Computed values

formula; symmetry; system; functional; result; measured
AlZn2Ba2; Immm; -; SCAN+rVV10; density of states within about 0.2 eV of the Fermi energy 0.633 states/eV per atom; -
Ga3AgAs2Te2; P-4m2; -; PET-MAD-S 1.6 (machine-learned potential); mean atomic volume 27 Å3/atom; -
Ge2Si; P3m1; -0.75% biaxial strain in the (0001) plane; GW (G0W0 from HSE06); theoretical E_gap 1.1 eV; -
α-quartz GeO2; P3121; -; HSE12s; theoretical smallest direct gap 5.962 eV; band gap 6.6 eV (hexagonal, quartz type)
pyrochlore V2Lu2O7; -; -; hybrid DFT (HSE06); mean atomic volume 11 Å3/atom; -
Hg2Au3; I4/mmm; -; DFT (PBEsol); K0 127 GPa; -
InGaSrS4; P4/nbm; -; hybrid DFT (HSE06); formation energy per atom -1.2 eV per atom; -
Ru2MoTi3; P4/mmm; -; DFT (r2SCAN); "density of states within about 0.2 eV of the Fermi energy 0.660 states/eV per atom; direction-averaged Drude plasma frequency 5.556 eV; bare in-plane plasma frequency ωp,ab 5.920 eV; Drude plasma energy ħω_p along the c axis 4.744 eV; directionally averaged resistivity–mean free path product 9.153 10⁻¹⁶ Ω m²; ρλ figure of merit for basal-plane transport 7.841 10⁻¹⁶ Ω m²"; -
TaSi; Pnma; -0.5% uniaxial strain along [001]; DFT (r2SCAN); "a 6.412 Å; lattice parameter b 3.831 Å; cell length c 4.927 Å; mass per unit volume 11.47 g cm⁻³; average nearest-neighbour interatomic distance 2.489 Å; minimum distance from Ta to its nearest neighbors 2.567 Å"; -
PoCl; C2/m; -; r2SCAN+D3(BJ); mean nearest-neighbour distance of Po 2.745 Å; -
Mo4Ir3Pt; Cmm2; -; DFT (r2SCAN); "λ 0.415; electron mean free path λ (300 K) 8.433 nm"; -
RhAgRb2H6; P-3m1; -3% biaxial strain in the (0001) plane; DFT (PBEsol); "E_strained − E_unstrained 4.386 meV per atom; ⟨σ∥⟩ (tension positive) -1.573 GPa"; -
Hf2MoFe; Fm-3m; -; r2SCAN-L; mean atomic volume 17 Å3/atom; -
MgGeN2; R3m; -; AM05; "arithmetic mean of the Voigt and Reuss shear moduli 64.15 GPa; E_Hill 164.6 GPa; C11 236.3 GPa; C12 86.48 GPa; C13 51.11 GPa; C33 284.8 GPa"; -
Ga3IrFeTi3; P-6; -; DFT (PBEsol); formation energy per atom -0.6 eV per atom; -
Al4Ni3Fe; P4/mmm; -1.2% biaxial strain in the (100) plane; DFT (r2SCAN); "cell length c 11.25 Å; mass per unit volume 6.101 g cm⁻³; average nearest-neighbour interatomic distance 2.455 Å; minimum distance from Fe to its nearest neighbors 2.433 Å; maximum first-shell Fe–neighbour separation r_max 2.433 Å; lattice strain perpendicular to the (100) planes 1.530 %"; -